DFT results

O on N's site next to Si on N's site in β-Si3N4 in P63/m (charge -2, C1 symmetry) was studied in PBEsol at r2SCAN's lattice, where its mean distance from O to 2 Si neighbours (for the defect's O) equals 1.655 Å.
the dissociation of gaseous MoF(NH2) into MoF and NH2 was studied in r2SCAN-D4//ωB97X-D3(BJ) (remark: not checked against measurements), where its bond dissociation energy at 0 K equals 3.37 eV.